Calculated properties

PBE0 gives carbon substituting for oxygen in hexagonal lanthana a metastable ε(0/+) − Ev of 3.35 eV.